Computed values

Calculations on ordered Cs0.5Rb0.5CaP [P4mm, tetragonal] with r2SCAN + SOC yield a valence-band spin-splitting energy of 0.00 meV and a magnitude of the conduction-band spin splitting of 0.00 meV. Calculations on Mg2 O4 Zr1 [C2/m, monoclinic] with r2SCAN + SOC yield a valence-band spin-splitting energy of 0.00 meV, a VB spin-splitting coefficient α of 0.00 eV Å, a magnitude of the conduction-band spin splitting of 0.00 meV and a conduction-band spin-splitting constant α of 0.00 eV Å. Calculations on Ba2 Hf1 Se4 [I4/mmm, tetragonal] with r2SCAN + SOC yield a valence-band spin-splitting energy of 0.00 meV, a VB spin-splitting coefficient α of 0.00 eV Å, a magnitude of the conduction-band spin splitting of 0.00 meV and a conduction-band spin-splitting constant α of 0.00 eV Å. Calculations on CoSCl [Pmmn] with r2SCAN + SOC yield a valence-band spin-splitting energy of 0.00 meV, a VB spin-splitting coefficient α of 0.00 eV Å, a magnitude of the conduction-band spin splitting of 0.00 meV and a conduction-band spin-splitting constant α of 0.00 eV Å. Calculations on C4H6CaN6O8P2 [P21/c, monoclinic] with r2SCAN + SOC yield a valence-band spin-splitting energy of 0.00 meV, a VB spin-splitting coefficient α of 0.00 eV Å, a magnitude of the conduction-band spin splitting of 0.00 meV and a conduction-band spin-splitting constant α of 0.00 eV Å. With r2SCAN + SOC, we obtain for irarsite (IrAsS) [P213] a valence-band spin-splitting energy of 130 meV and a magnitude of the conduction-band spin splitting of 0.00 meV. Calculations on MoO2Cl2·H2O [Pmn21, orthorhombic] with r2SCAN + SOC yield a valence-band spin-splitting energy of 0.00 meV and a magnitude of the conduction-band spin splitting of 5 meV. Calculations on CsRbTeSe [P3m1] with r2SCAN + SOC yield a valence-band spin-splitting energy of 0.00 meV and a magnitude of the conduction-band spin splitting of 0.00 meV. Calculations on Cd2 Cl1 P1 [I-42d, tetragonal] with r2SCAN + SOC yield a valence-band spin-splitting energy of 2 meV and a magnitude of the conduction-band spin splitting of 0.00 meV. With r2SCAN + SOC, we obtain for Na3B5O9·H2O [Pca21, orthorhombic] a valence-band spin-splitting energy of 0.00 meV and a magnitude of the conduction-band spin splitting of 0.00 meV. Calculations on Al2 Ca3 N4 [Pnnm, orthorhombic] with r2SCAN + SOC yield a valence-band spin-splitting energy of 0.00 meV, a VB spin-splitting coefficient α of 0.00 eV Å, a magnitude of the conduction-band spin splitting of 0.00 meV and a conduction-band spin-splitting constant α of 0.00 eV Å. Calculations on Al4 O11 Y4 [P1, triclinic] with r2SCAN + SOC yield a valence-band spin-splitting energy of 0.00 meV, a magnitude of the conduction-band spin splitting of 6 meV and a conduction-band spin-splitting constant α of 0.06 eV Å. Calculations on H3 K1 Na2 [P-3m1, trigonal] with r2SCAN + SOC yield a valence-band spin-splitting energy of 0.00 meV, a VB spin-splitting coefficient α of 0.00 eV Å, a magnitude of the conduction-band spin splitting of 0.00 meV and a conduction-band spin-splitting constant α of 0.00 eV Å. Calculations on C22H14N2 [P-1, triclinic] with r2SCAN + SOC yield a valence-band spin-splitting energy of 0.00 meV, a VB spin-splitting coefficient α of 0.00 eV Å, a magnitude of the conduction-band spin splitting of 0.00 meV and a conduction-band spin-splitting constant α of 0.00 eV Å. With r2SCAN + SOC, we obtain for B1 Na1 O4 Zn2 [I-42m, tetragonal] a valence-band spin-splitting energy of 0.00 meV and a magnitude of the conduction-band spin splitting of 0.00 meV. Calculations on Cd2 O6 Sb1 Tl1 [R3, rhombohedral] with r2SCAN + SOC yield a valence-band spin-splitting energy of 36 meV, a magnitude of the conduction-band spin splitting of 0.00 meV and a conduction-band spin-splitting constant α of 0.06 eV Å.